Simulation summary

HSE06@PBE predicts that a GaAl$_5$N$_6$(10-10) slab (P31m) (14.1 Å thin film) has a calculated minimum direct band gap of 4.253 eV.